Computed values

Calculations on Sc3MgB8 (P6/mmm) with r2SCAN meta-GGA yield a computed energy band gap of 0.0 eV. Calculations on NiSiSe (Pca21) with HSE06 hybrid DFT yield a computed energy band gap of 0.4 eV.